{"compound": "Th3P4-type hafnium(IV) nitride", "system": "uniaxial [110] strain of +3%", "method": "r²SCAN", "lowest optical phonon at the zone centre (negative if imaginary) [cm⁻¹]": 85.30, "mean electronic relative permittivity": 10.01, "long-wavelength refractive index (mean over directions)": 3.164}
{"compound": "trigonal CdHgZn4Se6", "space_group": "P3m1", "method": "TPSS", "remark": "doubtful: it includes the strain energy of another functional's geometry", "energy of formation [eV/atom]": -0.55}
{"compound": "tetragonal TiV5W2", "space_group": "I4/mmm", "method": "GGA-PBEsol", "density of states within about 0.2 eV of the Fermi level [states/eV per atom]": 1.475, "shear modulus (Hill average) [GPa]": 56.86, "Young's modulus (Hill average) [GPa]": 156.8, "elastic constant C11 [GPa]": 318.5, "elastic constant C12 [GPa]": 162.1, "elastic constant C13 [GPa]": 163.0}
{"compound": "orthorhombic Ba4AsBr4Cl", "space_group": "Immm", "method": "PET-OMat-S (machine-learned potential)", "bulk modulus [GPa]": 18}